formula & symmetry & functional & remark & result \\
\hline
KLuFeCl6 & P312 & DFT (PBEsol) & - & net magnetic moment 0.44 μB per atom \\
intermetallic ZrBi & P213, no. 198 & DFT (PBEsol) & - & lattice constant a 5.751 Å; density 10.48 g/cm³; mean distance to the nearest neighbour 2.977 Å \\
B2Al3P5 & R3m, no. 160 & PET-OMat-S (machine-learned potential) & - & shear modulus (Hill average) 59.53 GPa; Young's modulus (Hill average) 148.9 GPa; elastic constant C11 170.6 GPa; elastic constant C12 49.56 GPa; elastic constant C13 56.70 GPa; elastic constant C33 243.7 GPa \\
intermetallic NiAg2CuSn2 & Immm, no. 71 & TM & - & volume 17.3 Å³ per atom \\
HfTi2Zn3 & P4/mmm & HSE06 hybrid DFT & - & formation energy -0.17 eV per atom \\
PbMgSSe & R-3m, no. 166 & AM05 & doubtful: it includes the strain energy of another functional's geometry & formation energy -0.92 eV per atom \\
In2CO & R-3m, no. 166 & r2SCAN meta-GGA & - & volume 14.8 Å³ per atom \\
intermetallic Ru4CoAu4 & I4/mmm, no. 139 & DFT (PBEsol) & - & lattice constant a 8.350 Å; lattice constant c 3.806 Å; density 15.66 g/cm³; mean distance to the nearest neighbour 2.637 Å; shortest distance from Co to its first shell of neighbours 2.720 Å; longest distance from Co to its first shell of neighbours 2.908 Å \\